r²SCAN run on Zr4MoPd3 intermetallic (No. 123) finished: unscreened Drude plasma energy = 4.56 eV, minimum unscreened plasma energy over polarizations = 4.06 eV, first (lowest) plasmon energy = 11.55 eV, LSPR quality factor −ε′/ε″ (λ = 633 nm) = 0.54, solar absorptance αs (opaque) = 37 %, VLT (10 nm film) = 32 %